V2IrInO8 [C2/m] by r²SCAN -> volume 12.9 Å³ per atom